DFT results

As measured, Ga0.75Al0.25As (alloy, F-43m) has a band gap of 1.81 eV (film, 300 K, direct, reflectivity). We ran DFT-HSE06 on ordered Ga0.75Al0.25As [R3m] (same cell size and shape as Ga3AlP4) and found that its theoretical smallest direct gap is 2.315 eV.

We ran DFT-PBEsol on KRbCdSnCl6 [R3] and found that its volume is 29.2 Å³/atom.

We ran SevenNet-l3i5 (machine-learned potential) on CaRhNiSi2 [I-4m2] (remark: without LO-TO splitting) and found that its highest zone-center phonon frequency is 347 cm-1.

We ran DFT-PBEsol on B5N3PAs [Imm2] and found that its formation energy is -0.37 eV/atom.